Crystal & Symmetry & System & Method & Remark & Result \\
\hline
HoTl & Pm$\bar{3}$m, no. 221 & (2 1 1) surface & r²SCAN & - & surface energy γ 0.9 J m-2 \\
gurimite (Ba$_3$V$_2$O$_8$) & - & - & DD-r²SCANH with spin-orbit coupling & - & DD-r2SCANH minimum direct gap minus fundamental gap 0.18 eV \\
CaCu5-type SrCu$_5$ & - & (30$\bar{3}$1) surface & r²SCAN+rVV10 & - & surface energy γ 1.4 J m-2 \\
CuAu-I ordered InGaAs$_2$ & - & (1 1 2) surface & r²SCAN+rVV10 & - & ionization energy 5.1 eV \\
TaNbO$_4$ & I4$_1$, no. 80 & - & MPB, on r²SCAN with the gap of HSE06 & the shortest wavelength that was tried & shortest anomalous-dispersion wavelength λ$_{min}$ of a waveguide 1128 nm \\
Sc$_2$PbP & R$\bar{3}$m, no. 166 & (10$\bar{1}$4) surface & r²SCAN & - & surface energy γ 0.8 J m-2 \\
CuNb$_2$Te$_4$ & Pm, no. 6 & - & r²SCAN+rVV10, from the optical spectrum & - & intraband plasma frequency 2.19 eV \\
CaPb$_3$Te$_4$ & Cmmm, no. 65 & - & AMSET without the carriers' screening of phonons (r²SCAN's bands fitted to HSE06's, with spin-orbit coupling) & - & AMSET hole drift mobility at T = 600 K 57 cm2/V·s; maximum p-type power factor at 600 K from AMSET 10.2 μW/(cm K²); Seebeck coefficient calculated with AMSET at 600 K and a hole concentration of 10¹⁹ cm⁻³ 258 μV K⁻¹; dimensionless figure of merit at 600 K, optimized over hole concentration, for an assumed phonon thermal conductivity 0.33; AMSET hole mobility along the second-best axis at 600 K 57 cm2/V·s; 1/τ$_{POP}$ (holes, pure crystal, 600 K) 135.9 per ps \\